{"formula": "NiTeO4", "sg": "P21/c", "case": "(10-1) surface, on: anion", "xc": "r2SCAN+U", "CH3 adsorption energy at an anion site [eV]": 0.04}
{"formula": "Ba1 O6 Sr1 Ti2 (110)", "sg": "I4mm, #107", "case": "on: anion", "xc": "r²SCAN", "CH3 adsorption energy at an anion site [eV]": 1.52}
{"formula": "Hf1 O4 V1 (010)", "sg": "P2/c, #13", "case": "on: anion", "xc": "r2SCAN+U", "CH3 adsorption energy at an anion site [eV]": 0.36}
{"formula": "wolframite-type MnMoO4 (010)", "case": "on: anion", "xc": "r2SCAN+U", "CH3 adsorption energy at an anion site [eV]": 1.00}
{"formula": "Ba4Mn3TiO12", "sg": "R-3m", "case": "(01-12) surface, on: anion", "xc": "r²SCAN", "CH3 adsorption energy at an anion site [eV]": 0.31}